Calculated properties

MACE-MPA-0 (machine-learned potential) run on cubic Fe3ReN [#221] (remark: without LO-TO splitting) finished: top optical phonon = 443 cm-1
PET-OMAD-S (machine-learned potential) run on cubic MoRe3O12 [#229] (remark: without LO-TO splitting) finished: top optical phonon = 953 cm-1